AlPdSrSi$_{2}$ (space group I-4m2, #119)
functional: PBEsol
electronic density of states near the Fermi level (within about 0.2 eV): 0.234 states/eV per atom
Hill-averaged shear modulus G$_{H}$: 57.44 GPa
modulus of elasticity (Hill average): 143.7 GPa
c$_{11}$: 162.2 GPa
c$_{12}$: 50.10 GPa
c$_{13}$: 64.19 GPa

PdPtFeTa (space group I-4m2, #119), (001) in-plane biaxial strain of +2%
functional: PBEsol
remark: without LO-TO splitting
highest phonon wavenumber at q = 0 (without LO–TO splitting): 188 cm^-1